Computed values

* BaSnS<sub>2</sub> (#14): AMSET without the carriers' screening of phonons (r2SCAN's bands fitted to HSE06's, with spin-orbit coupling) mobility of electrons at 600 K by AMSET 8 cm²/(V s), peak power factor with electrons at 600 K by AMSET 7.6 μW/(cm K²), Seebeck coefficient with 10¹⁹ electrons per cm³ at 600 K by AMSET -423 μV/K, peak figure of merit with electrons at 600 K for an assumed lattice 0.36, mobility of electrons at 600 K by AMSET along the second-best axis 8 cm²/(V s), rate at which polar phonons scatter electrons in the pure crystal at 600 K 328.5 per ps
* brownmillerite-type Sr<sub>2</sub>In<sub>2</sub>O<sub>5</sub>: AMSET without the carriers' screening of phonons (r2SCAN's bands fitted to HSE06's, with spin-orbit coupling) mobility of electrons at 600 K by AMSET 18 cm²/(V s), peak power factor with electrons at 600 K by AMSET 1.7 μW/(cm K²), Seebeck coefficient with 10¹⁹ electrons per cm³ at 600 K by AMSET -227 μV/K, peak figure of merit with electrons at 600 K for an assumed lattice 0.09, mobility of electrons at 600 K by AMSET along the second-best axis 18 cm²/(V s), rate at which polar phonons scatter electrons in the pure crystal at 600 K 271.4 per ps
* AgAlGeTe<sub>4</sub> (#82): AMSET without the carriers' screening of phonons (r2SCAN's bands fitted to HSE06's, with spin-orbit coupling) mobility of electrons at 600 K by AMSET 75 cm²/(V s), peak power factor with electrons at 600 K by AMSET 9.8 μW/(cm K²), Seebeck coefficient with 10¹⁹ electrons per cm³ at 600 K by AMSET -282 μV/K, peak figure of merit with electrons at 600 K for an assumed lattice 0.45, mobility of electrons at 600 K by AMSET along the second-best axis 61 cm²/(V s), rate at which polar phonons scatter electrons in the pure crystal at 600 K 49.2 per ps
* Ba<sub>3</sub>AsP<sub>2</sub> (#189): AMSET without the carriers' screening of phonons (r2SCAN's bands fitted to HSE06's, with spin-orbit coupling) mobility of electrons at 600 K by AMSET 19 cm²/(V s), peak power factor with electrons at 600 K by AMSET 7.3 μW/(cm K²), Seebeck coefficient with 10¹⁹ electrons per cm³ at 600 K by AMSET -306 μV/K, peak figure of merit with electrons at 600 K for an assumed lattice 0.23, mobility of electrons at 600 K by AMSET along the second-best axis 8 cm²/(V s), rate at which polar phonons scatter electrons in the pure crystal at 600 K 188.1 per ps
* SnGeO4 (Cmmm): AMSET without the carriers' screening of phonons (r2SCAN's bands fitted to HSE06's, with spin-orbit coupling) mobility of electrons at 600 K by AMSET 50 cm²/(V s), peak power factor with electrons at 600 K by AMSET 2.1 μW/(cm K²), Seebeck coefficient with 10¹⁹ electrons per cm³ at 600 K by AMSET -180 μV/K, peak figure of merit with electrons at 600 K for an assumed lattice 0.11, mobility of electrons at 600 K by AMSET along the second-best axis 50 cm²/(V s), rate at which polar phonons scatter electrons in the pure crystal at 600 K 133.7 per ps
* Ge<sub>3</sub>P<sub>4</sub> (#215): AMSET without the carriers' screening of phonons (r2SCAN's bands fitted to HSE06's, with spin-orbit coupling) mobility of electrons at 600 K by AMSET 335 cm²/(V s), peak power factor with electrons at 600 K by AMSET 48.3 μW/(cm K²), Seebeck coefficient with 10¹⁹ electrons per cm³ at 600 K by AMSET -319 μV/K, peak figure of merit with electrons at 600 K for an assumed lattice 1.44, mobility of electrons at 600 K by AMSET along the second-best axis 335 cm²/(V s), rate at which polar phonons scatter electrons in the pure crystal at 600 K 13.9 per ps
* Cu2GaAlSe4 (I-4): AMSET without the carriers' screening of phonons (r2SCAN's bands fitted to HSE06's, with spin-orbit coupling) mobility of electrons at 600 K by AMSET 270 cm²/(V s), peak power factor with electrons at 600 K by AMSET 7.2 μW/(cm K²), Seebeck coefficient with 10¹⁹ electrons per cm³ at 600 K by AMSET -164 μV/K, peak figure of merit with electrons at 600 K for an assumed lattice 0.34, mobility of electrons at 600 K by AMSET along the second-best axis 263 cm²/(V s), rate at which polar phonons scatter electrons in the pure crystal at 600 K 36.0 per ps
* zinc-blende CdTe (F-43m), temperature: 600, bands: hse06, carriers: electrons, doping: 19: AMSET without the carriers' screening of phonons (r2SCAN's bands fitted to HSE06's, with spin-orbit coupling) mobility of electrons at 600 K by AMSET 242 cm²/(V s), mobility of electrons at 600 K by AMSET along the second-best axis 242 cm²/(V s), share of polar phonons in the pure crystal's scattering of electrons at 600 K 96 %, rate at which polar phonons scatter electrons in the pure crystal at 600 K 60.5 per ps, mobility with 10¹⁹ electrons per cm³ at 600 K by AMSET 169 cm²/(V s), conductivity with 10¹⁹ electrons per cm³ at 600 K by AMSET 270 S/cm
* Y<sub>3</sub>InS<sub>6</sub> (#146): AMSET without the carriers' screening of phonons (r2SCAN's bands fitted to HSE06's, with spin-orbit coupling) mobility of electrons at 600 K by AMSET 4 cm²/(V s), peak power factor with electrons at 600 K by AMSET 5.6 μW/(cm K²), Seebeck coefficient with 10¹⁹ electrons per cm³ at 600 K by AMSET -482 μV/K, peak figure of merit with electrons at 600 K for an assumed lattice 0.29, mobility of electrons at 600 K by AMSET along the second-best axis 4 cm²/(V s), rate at which polar phonons scatter electrons in the pure crystal at 600 K 423.2 per ps
* HgCdTe<sub>2</sub> (#115): AMSET without the carriers' screening of phonons (r2SCAN's bands fitted to HSE06's, with spin-orbit coupling) mobility of electrons at 600 K by AMSET 530 cm²/(V s), peak power factor with electrons at 600 K by AMSET 3.5 μW/(cm K²), Seebeck coefficient with 10¹⁹ electrons per cm³ at 600 K by AMSET -80 μV/K, peak figure of merit with electrons at 600 K for an assumed lattice 0.18, mobility of electrons at 600 K by AMSET along the second-best axis 537 cm²/(V s), rate at which polar phonons scatter electrons in the pure crystal at 600 K 50.1 per ps
* K<sub>2</sub>ZrTe<sub>3</sub> (#14): AMSET without the carriers' screening of phonons (r2SCAN's bands fitted to HSE06's, with spin-orbit coupling) mobility of electrons at 600 K by AMSET 10 cm²/(V s), peak power factor with electrons at 600 K by AMSET 5.6 μW/(cm K²), Seebeck coefficient with 10¹⁹ electrons per cm³ at 600 K by AMSET -390 μV/K, peak figure of merit with electrons at 600 K for an assumed lattice 0.29, mobility of electrons at 600 K by AMSET along the second-best axis 2 cm²/(V s), rate at which polar phonons scatter electrons in the pure crystal at 600 K 299.6 per ps
* AuAsS (#29): AMSET without the carriers' screening of phonons (r2SCAN's bands fitted to HSE06's, with spin-orbit coupling) mobility of electrons at 600 K by AMSET 123 cm²/(V s), peak power factor with electrons at 600 K by AMSET 30.4 μW/(cm K²), Seebeck coefficient with 10¹⁹ electrons per cm³ at 600 K by AMSET -352 μV/K, peak figure of merit with electrons at 600 K for an assumed lattice 1.05, mobility of electrons at 600 K by AMSET along the second-best axis 130 cm²/(V s), rate at which polar phonons scatter electrons in the pure crystal at 600 K 27.4 per ps